ωB97M-V/SMD//B3LYP-D4 with 12 explicit outer waters predicts that the acid ionization reaction H3P2O7⁻(aq) ⇌ H⁺(aq) + H2P2O7²⁻(aq) (ligand, in any protonation state: pyrophosphate) (remark: the method's mean absolute error on like measurements is 1.1 log units; a species often fell apart among outer waters) has a −log₁₀ K_a (T = 25 °C) of 2.3 and a ΔG°_rxn(25 °C) of 13.1 kJ mol⁻¹.